First-principles data

When LaO(ClO2) in Pcca is calculated with r²SCAN, the electronic permittivity is 3.59.